| Compound | Method | ΔEv (CuGaTe₂ relative to AlSb) [eV] |
|---|---|---|
| I-42d CuGaTe2(110) on F-43m AlSb(110) | r2SCAN+rVV10 with dielectric-dependent hybrid r2SCAN band edges | 0.19 |